First-principles data

amorphous SiO<sub>2</sub> film surface with an areal OH density of 4.1/nm², (dimethylamino)dimethyl(octyl)silane adsorbed, 2.90 nm² cell by ωB97M-V//r2SCAN+rVV10 (remark: not checked against measurements; crowded by its periodic images; one patch of a glass that a learned potential made; the slab has a lower form) => molecular adsorption energy (negative if bound) -1.33 eV
amorphous Si3N4 with 4.3 NH2 and 4.3 NH per nm², Mo(CO)6 adsorbed on a full inhibitor layer of 1,2,4-triazole (bound by triazole + NH2* → C2H2N3* + NH3; 3.4 per nm²), less one molecule per cell,, 1.16 nm² cell by rev-vdW-DF2//r2SCAN+rVV10 (remark: not checked against measurements; one patch of a glass that a learned potential made; the slab has a lower form) => molecular adsorption energy (negative if bound) -0.61 eV
bare W(110), MoCl5 adsorbed on a full inhibitor layer of tris(dimethylamino)(methyl)silane (bound by SiMe(NMe2)3 → SiC5H15N2* + C2H6N*; 1.3 per nm²), less one molecule per cell,, 1.48 nm² cell by optB88-vdW//r2SCAN+rVV10 (remark: not checked against measurements) => molecular adsorption energy (negative if bound) -6.33 eV
amorphous Al2O3 with 7.2 OH per nm², Mo(CO)6 adsorbed on a full inhibitor layer of CF3COOH (bound by CF3COOH + OH* → C2O2F3* + H2O; 3.6 per nm²), 1.11 nm² cell by optB88-vdW//r2SCAN+rVV10 (remark: not checked against measurements; one patch of a glass that a learned potential made; the slab has a lower form) => molecular adsorption energy (negative if bound) -0.79 eV
bare Ru(0001), dichlorobis(cyclopentadienyl)hafnium adsorbed on a full inhibitor layer of acetic acid (bound by AcOH → C2H3O2* + ½ H2; 7.6 per nm²), 1.57 nm² cell by optB88-vdW//r2SCAN+rVV10 (remark: not checked against measurements) => molecular adsorption energy (negative if bound) -0.60 eV
amorphous HfO<sub>2</sub> film surface with an areal OH density of 6.7/nm², tetrakis(ethylmethylamido)hafnium adsorbed on a full inhibitor layer of butylphosphonic acid (bound by BuPO3H2 + OH* → PC4H10O3* + H2O; 3.3 per nm²), 1.19 nm² cell by HSE06-D3(BJ)//r2SCAN+rVV10 (remark: not checked against measurements; one patch of a glass that a learned potential made) => molecular adsorption energy (negative if bound) -0.82 eV